Simulation summary

Q: What does RPBE give for the C11b WSi<sub>2</sub>(110)/C11b WSi<sub>2</sub>(110) interface containing 7.1 × 10¹⁴ N atoms/cm² (bottom-to-top order, close-packed directions parallel) (remark: the same calculation in r2SCAN missed its lab check; an idealized interface; a lower structure may exist)?
A: The work of separation at the weakest cut is 2.40 J m-2.